r2SCAN meta-GGA gives orthorhombic niobium iron silicide (NbFeSi) (Cmcm) a free-carrier plasma frequency of 2.52 eV, a root mean square (RMS) electron velocity on the Fermi surface of 2.68 ×10⁵ m/s, a ρ·λ of 22.8 ×10⁻¹⁶ Ω m², a minimum plasma energy ħω_p of 2.51 eV, a ħω_p (max) of 2.54 eV and a ρ0λ along the best axis of 22.4 ×10⁻¹⁶ Ω m². r2SCAN meta-GGA predicts that monoclinic Mg-Pd-Ag compound MgPd2Ag6 (C2/m) has a free-carrier plasma frequency of 6.92 eV, a root mean square (RMS) electron velocity on the Fermi surface of 10.6 ×10⁵ m/s, a ρ·λ of 11.4 ×10⁻¹⁶ Ω m², a minimum plasma energy ħω_p of 6.68 eV, a ħω_p (max) of 7.36 eV and a ρ0λ along the best axis of 10.1 ×10⁻¹⁶ Ω m². r2SCAN meta-GGA predicts that hexagonal Mg-Pd-Cu-In compound Mg3PdCu2In3 (P-62m) has a free-carrier plasma frequency of 5.99 eV, a root mean square (RMS) electron velocity on the Fermi surface of 8.81 ×10⁵ m/s, a ρ·λ of 13.0 ×10⁻¹⁶ Ω m², a minimum plasma energy ħω_p of 5.87 eV, a ħω_p (max) of 6.23 eV and a ρ0λ along the best axis of 12.0 ×10⁻¹⁶ Ω m². r2SCAN meta-GGA predicts that triclinic europium osmium oxide (EuOsO4) (P-1) has a free-carrier plasma frequency of 0.44 eV, a root mean square (RMS) electron velocity on the Fermi surface of 0.51 ×10⁵ m/s, a ρ·λ of 149 ×10⁻¹⁶ Ω m², a minimum plasma energy ħω_p of 0.41 eV, a ħω_p (max) of 0.48 eV and a ρ0λ along the best axis of 133 ×10⁻¹⁶ Ω m². r2SCAN meta-GGA predicts that BaMgAgGa2 (Imm2) has a free-carrier plasma frequency of 4.25 eV, a root mean square (RMS) electron velocity on the Fermi surface of 5.80 ×10⁵ m/s, a ρ·λ of 17.4 ×10⁻¹⁶ Ω m², a minimum plasma energy ħω_p of 4.12 eV, a ħω_p (max) of 4.37 eV and a ρ0λ along the best axis of 15.6 ×10⁻¹⁶ Ω m². r2SCAN meta-GGA gives hexagonal W-Co compound WCo7 (P-6m2) a free-carrier plasma frequency of 3.78 eV, a root mean square (RMS) electron velocity on the Fermi surface of 2.47 ×10⁵ m/s, a ρ·λ of 9.62 ×10⁻¹⁶ Ω m², a minimum plasma energy ħω_p of 3.17 eV, a ħω_p (max) of 4.76 eV and a ρ0λ along the best axis of 5.54 ×10⁻¹⁶ Ω m². r2SCAN meta-GGA gives orthorhombic Ca-Pd compound Ca2Pd (Pnma) a free-carrier plasma frequency of 3.09 eV, a root mean square (RMS) electron velocity on the Fermi surface of 4.70 ×10⁵ m/s, a ρ·λ of 25.1 ×10⁻¹⁶ Ω m², a minimum plasma energy ħω_p of 3.02 eV, a ħω_p (max) of 3.15 eV and a ρ0λ along the best axis of 24.0 ×10⁻¹⁶ Ω m². r2SCAN meta-GGA predicts that tetragonal scandium cobalt nickel silicide (ScCoNiSi2) (I-4m2) has a free-carrier plasma frequency of 4.98 eV, a root mean square (RMS) electron velocity on the Fermi surface of 5.59 ×10⁵ m/s, a ρ·λ of 11.4 ×10⁻¹⁶ Ω m², a minimum plasma energy ħω_p of 4.35 eV, a ħω_p (max) of 6.03 eV and a ρ0λ along the best axis of 7.98 ×10⁻¹⁶ Ω m². r2SCAN meta-GGA gives tetragonal V-Fe-Co compound V2FeCo9 (P4/mmm) a free-carrier plasma frequency of 3.68 eV, a root mean square (RMS) electron velocity on the Fermi surface of 2.59 ×10⁵ m/s, a ρ·λ of 11.1 ×10⁻¹⁶ Ω m², a minimum plasma energy ħω_p of 3.13 eV, a ħω_p (max) of 3.92 eV and a ρ0λ along the best axis of 9.54 ×10⁻¹⁶ Ω m². r2SCAN meta-GGA gives tetragonal Cu-Zn compound Cu4Zn (I4/m) a free-carrier plasma frequency of 9.34 eV, a root mean square (RMS) electron velocity on the Fermi surface of 12.0 ×10⁵ m/s, a ρ·λ of 6.81 ×10⁻¹⁶ Ω m², a minimum plasma energy ħω_p of 9.31 eV, a ħω_p (max) of 9.35 eV and a ρ0λ along the best axis of 6.80 ×10⁻¹⁶ Ω m². r2SCAN meta-GGA gives Zr2TiIr2In3 (Amm2) a free-carrier plasma frequency of 2.65 eV, a root mean square (RMS) electron velocity on the Fermi surface of 4.30 ×10⁵ m/s, a ρ·λ of 32.2 ×10⁻¹⁶ Ω m², a minimum plasma energy ħω_p of 1.69 eV, a ħω_p (max) of 3.84 eV and a ρ0λ along the best axis of 16.3 ×10⁻¹⁶ Ω m². r2SCAN meta-GGA predicts that MnPd14Au (P4/mmm) has a free-carrier plasma frequency of 4.77 eV, a root mean square (RMS) electron velocity on the Fermi surface of 3.47 ×10⁵ m/s, a ρ·λ of 9.92 ×10⁻¹⁶ Ω m², a minimum plasma energy ħω_p of 4.28 eV, a ħω_p (max) of 4.99 eV and a ρ0λ along the best axis of 9.23 ×10⁻¹⁶ Ω m². r2SCAN meta-GGA gives tetragonal palladium aluminum phosphide (Pd5AlP) (P4/mmm) a free-carrier plasma frequency of 3.34 eV, a root mean square (RMS) electron velocity on the Fermi surface of 6.98 ×10⁵ m/s, a ρ·λ of 32.6 ×10⁻¹⁶ Ω m², a minimum plasma energy ħω_p of 3.12 eV, a ħω_p (max) of 3.74 eV and a ρ0λ along the best axis of 25.3 ×10⁻¹⁶ Ω m². r2SCAN meta-GGA gives tetragonal Y-Cu-Ga-Al compound Y2Cu4GaAl3 (P-4m2) a free-carrier plasma frequency of 5.66 eV, a root mean square (RMS) electron velocity on the Fermi surface of 6.93 ×10⁵ m/s, a ρ·λ of 11.1 ×10⁻¹⁶ Ω m², a minimum plasma energy ħω_p of 4.91 eV, a ħω_p (max) of 6.00 eV and a ρ0λ along the best axis of 9.71 ×10⁻¹⁶ Ω m². r2SCAN meta-GGA gives cubic Zr-Ni-Cu-In compound ZrNiCuIn (F-43m) a free-carrier plasma frequency of 3.49 eV, a root mean square (RMS) electron velocity on the Fermi surface of 4.40 ×10⁵ m/s and a ρ·λ of 18.2 ×10⁻¹⁶ Ω m². r2SCAN meta-GGA predicts that Tb4Zn5Ge6 (Cmc21) has a free-carrier plasma frequency of 1.52 eV, a root mean square (RMS) electron velocity on the Fermi surface of 2.78 ×10⁵ m/s, a ρ·λ of 64.2 ×10⁻¹⁶ Ω m², a minimum plasma energy ħω_p of 1.13 eV, a ħω_p (max) of 1.71 eV and a ρ0λ along the best axis of 49.8 ×10⁻¹⁶ Ω m². r2SCAN meta-GGA gives tetragonal Sr2Pt4GeSb3 (P-4m2) a free-carrier plasma frequency of 4.43 eV, a root mean square (RMS) electron velocity on the Fermi surface of 5.92 ×10⁵ m/s, a ρ·λ of 16.1 ×10⁻¹⁶ Ω m², a minimum plasma energy ħω_p of 3.12 eV, a ħω_p (max) of 4.96 eV and a ρ0λ along the best axis of 13.0 ×10⁻¹⁶ Ω m². r2SCAN meta-GGA gives orthorhombic Y-Sc-Ag compound Y2ScAg (Imm2) a free-carrier plasma frequency of 2.79 eV, a root mean square (RMS) electron velocity on the Fermi surface of 2.43 ×10⁵ m/s, a ρ·λ of 17.7 ×10⁻¹⁶ Ω m², a minimum plasma energy ħω_p of 2.34 eV, a ħω_p (max) of 3.23 eV and a ρ0λ along the best axis of 15.7 ×10⁻¹⁶ Ω m². r2SCAN meta-GGA gives orthorhombic Ir-Ga compound IrGa2 (Pnma) a free-carrier plasma frequency of 4.64 eV, a root mean square (RMS) electron velocity on the Fermi surface of 8.04 ×10⁵ m/s, a ρ·λ of 19.2 ×10⁻¹⁶ Ω m², a minimum plasma energy ħω_p of 3.15 eV, a ħω_p (max) of 6.62 eV and a ρ0λ along the best axis of 9.72 ×10⁻¹⁶ Ω m². r2SCAN+U predicts that tetragonal barium copper ruthenium oxide (Ba2CuRuO6) (I4/mmm) has a free-carrier plasma frequency of 1.55 eV, a root mean square (RMS) electron velocity on the Fermi surface of 1.55 ×10⁵ m/s, a ρ·λ of 33.4 ×10⁻¹⁶ Ω m², a minimum plasma energy ħω_p of 0.16 eV, a ħω_p (max) of 1.90 eV and a ρ0λ along the best axis of 22.4 ×10⁻¹⁶ Ω m². r2SCAN meta-GGA gives Sr2Au6ZnGe (C2/m) a free-carrier plasma frequency of 3.90 eV, a root mean square (RMS) electron velocity on the Fermi surface of 6.64 ×10⁵ m/s, a ρ·λ of 22.8 ×10⁻¹⁶ Ω m², a minimum plasma energy ħω_p of 3.10 eV, a ħω_p (max) of 4.64 eV and a ρ0λ along the best axis of 17.1 ×10⁻¹⁶ Ω m². r2SCAN meta-GGA gives Sc2Ru3Ga5 (C2/c) a free-carrier plasma frequency of 2.23 eV, a root mean square (RMS) electron velocity on the Fermi surface of 2.60 ×10⁵ m/s, a ρ·λ of 27.6 ×10⁻¹⁶ Ω m², a minimum plasma energy ħω_p of 2.12 eV, a ħω_p (max) of 2.45 eV and a ρ0λ along the best axis of 23.2 ×10⁻¹⁶ Ω m². r2SCAN meta-GGA gives monoclinic Ca-Ni-Ga compound Ca2Ni2Ga (C2/c) a free-carrier plasma frequency of 2.48 eV, a root mean square (RMS) electron velocity on the Fermi surface of 3.30 ×10⁵ m/s, a ρ·λ of 31.5 ×10⁻¹⁶ Ω m², a minimum plasma energy ħω_p of 1.76 eV, a ħω_p (max) of 3.34 eV and a ρ0λ along the best axis of 19.8 ×10⁻¹⁶ Ω m². r2SCAN meta-GGA predicts that orthorhombic lanthanum nickel arsenide (La3Ni4As4) (Immm) has a free-carrier plasma frequency of 2.31 eV, a root mean square (RMS) electron velocity on the Fermi surface of 3.02 ×10⁵ m/s, a ρ·λ of 29.4 ×10⁻¹⁶ Ω m², a minimum plasma energy ħω_p of 1.24 eV, a ħω_p (max) of 2.71 eV and a ρ0λ along the best axis of 21.0 ×10⁻¹⁶ Ω m².